Crystal & Symmetry & System & Functional & Remark & Result \\
\hline
α-SnO & P4/nmm & - & optB86b-vdW & - & density of states within about 0.4 eV of the Fermi level 0.048 states/eV per atom \\
Nb$_{2}$RuSi$_{2}$(100) surface & P4/mbm & film 6.1 angstroms in thickness & PBEsol+DMFT & - & largest lasting moment of a d shell in the paramagnet 0.151 μB; largest instantaneous moment of a d shell 1.764 μB; mass enhancement of the quasiparticles 1.121 \\
Mg$_{4}$La$_{2}$PtCu & Amm2 & $\mathrm{Co_{Cu}}$, 1 of 4 replaced & DFT-r2SCAN & - & lattice constant a 8.244 Å; lattice constant b 4.367 Å; lattice constant c 10.35 Å; mean distance from the doped site to its 9 nearest neighbours 2.865 Å; change in volume per atom -0.576 % \\
La6Pt4CuAuIn6 & P-62m & - & HSE12s & - & calculated band gap 0.00 eV \\
CaMgAuIn(110) surface & C2/m & film 12.4 angstroms in thickness & DFT-PBEsol & - & work function 3.89 eV \\
weberite-type MgAg$_{2}$InF$_{7}$ & - & $\mathrm{Cd_{In}}$, 1 of 4 replaced & SOGGA11 & doubtful: it includes the strain energy of another functional's geometry & substitution energy 2.58 eV \\
SrMg$_{5}$P$_{4}$(11-20) surface & P-3m1 & film 6.3 angstroms in thickness & DFT-HSE06 & - & calculated smallest direct gap 1.637 eV \\
Rb$_{2}$CuAuCl$_{6}$ & I4/mmm & - & DFT-HSE06 & - & density 3.743 g/cm³; mean distance to the nearest neighbour 2.538 Å; lattice constant a 7.265 Å; lattice constant c 10.83 Å; mean distance from Rb to its 12 nearest neighbours 3.718 Å \\
YSc2CuAl3Ge2 & Amm2 & (010) surface, 11.8 Å film & vdW-DF & doubtful: it includes the strain energy of another functional's geometry & surface energy 1.09 J/m² \\
YTa$_{2}$N$_{4}$ & Cmcm & $\mathrm{V_{Y}}^{×}$, 42-atom simulation cell & DFT-r2SCAN & - & density of states within about 0.4 eV of the Fermi level 0.082 states/eV per atom \\
Ca$_{4}$LaY$_{3}$Te$_{8}$ & R-3m & - & BEEF-vdW & - & density of states within about 0.4 eV of the Fermi level 0.512 states/eV per atom \\
Pt2S3Se & P21/m & sheet, 1 layer & HSE06+D3 & - & cleavage energy 0.32 J/m² \\